First-principles data

Calculations on the (11-20) facet of rhombohedral FeCo₂Ni₂ (R3m) (slab thickness = 7.4 Å) with DFT (LDA) (remark: doubtful: it includes the strain energy of another functional's geometry) yield a surface energy γ of 3.34 J/m^2.
With MS0, we obtain for the (100) facet of tetragonal In₄AlP₄Sb (I-4m2) (slab thickness = 4.2 Å) (remark: doubtful: it includes the strain energy of another functional's geometry) a surface energy γ of 0.53 J/m^2.
With hybrid DFT (HSE06), we obtain for the (101) facet of tetragonal La₄RhPd (P4/mcc) (slab thickness = 9.5 Å) (remark: doubtful: it includes the strain energy of another functional's geometry) a surface energy γ of 0.69 J/m^2.
With hybrid DFT (HSE06), we obtain for the (100) facet of tetragonal MgTi₂Pt₂ (P4/mbm) (slab thickness = 3.8 Å) (remark: doubtful: it includes the strain energy of another functional's geometry) a surface energy γ of 1.95 J/m^2.